We ran HSE06-D3(BJ)//r2SCAN+rVV10 on the reaction H2O(g) → OH* + H* (dissociative adsorption) at the two atoms of one dimer (bare Si and bare Si) on H/Si(001)-(2×1), H-covered everywhere but the reaction site (surface supercell of 2.36 nm²) (remark: not checked against measurements) and found that its pre-reaction adsorption energy, negative when bound is -0.75 eV and its product energy referenced to the separated reactants is -2.65 eV.